DFT results

Calculations on KAu in Fm3̄m with an optimally tuned hybrid with spin-orbit coupling yield a computed energy band gap of 3.13 eV.
With HSE, we obtain for CdGeP₂ chalcopyrite a computed energy band gap of 1.67 eV. When it is measured, the band gap is 1.8 eV.